First-principles data

Task: estimate the r2SCAN result for triclinic Ag<sub>2</sub>CdZn<sub>3</sub>In<sub>2</sub>S<sub>8</sub> (P1, #1).
Answer: cell volume per atom 22.7 Å³ per atom

Task: estimate the r2SCAN result for tetragonal Rb<sub>2</sub>CdGeTe<sub>4</sub> (I-42m, #121).
Answer: maximum directional lattice thermal conductivity at 300 K from the Boltzmann transport equation with r2SCAN 1.20 W/m·K

Q: What does PBEsol give for orthorhombic Y<sub>5</sub>Al<sub>2</sub>O<sub>2</sub> (Imma, #74)?
A: The calculated electronic band gap is 0.00 eV.

Task: estimate the r2SCAN+U result for the (0001) surface of NiSnO3 (R-3).
Answer: E<sub>vac</sub> − E<sub>VBM</sub> 5.98 eV

Q: What does r2SCAN's bands with HSE06's correction to the gap (with spin-orbit coupling) give for trigonal BaZnO<sub>2</sub> (P3<sub>1</sub>21, #152) (temperature: 300, carriers: electrons, doping: 19)?
A: The calculated energy gap including spin-orbit interaction is 3.96 eV.

Q: What does r2SCAN give for orthorhombic LaTi<sub>4</sub>N<sub>6</sub> (Cmcm, #63)?
A: The electron mean free path–resistivity product λρ_0 is 31.2 10⁻¹⁶ Ω m², the (ρλ)_min (best transport axis) is 15.8 10⁻¹⁶ Ω m², the resistivity times electron mean free path along the axis where the product is largest is 76.7 10⁻¹⁶ Ω m² and the net transport spin polarization along the majority-spin direction is 0.00 %.

Q: What does r2SCAN+rVV10 give for orthorhombic BaCdGeSe<sub>4</sub> (Ama2, #40)?
A: The ρ is 5.08 g/cm3, the E<sub>hull</sub> (compound itself excluded from the hull) is -13 meV per atom and the cohesive energy is 3.73 eV/atom.
In the lab, BaCdGeSe4 (orthorhombic) shows a density of 5.051 g/cm³ (calculated from X-ray cell).

Task: estimate the r2SCAN result for the (111) cubic La<sub>3</sub>BiO<sub>6</sub> surface (I2<sub>1</sub>3, #199).
Answer: surface energy σ 0.66 J/m^2

Q: What does HSE06 give for KCu2TaSe4 (Ama2)?
A: The calculated electronic band gap is 2.55 eV.

Task: estimate the r2SCAN result for the (104) tetragonal Ti<sub>5</sub>Nb<sub>3</sub> surface (P4/mmm, #123).
Answer: surface energy σ 1.97 J/m^2

Q: What does r2SCAN give for monoclinic Sc<sub>3</sub>PdGa<sub>3</sub> (C2/m, #12)?
A: The bandwidth of hyperbolic dispersion is 0.00 eV, the chroma is 8, the lightness L* is 76, the a* (CIE 1976 L*a*b*) is 0.00, the CIELAB yellow-blue coordinate b* is 8 and the lowest plasma energy ħω_p over all polarisations is 1.82 eV.

Task: estimate the r2SCAN result for the (0001) trigonal Cr<sub>5</sub>Se<sub>6</sub>S<sub>2</sub> surface (P-3m1, #164).
Answer: work function φ 5.10 eV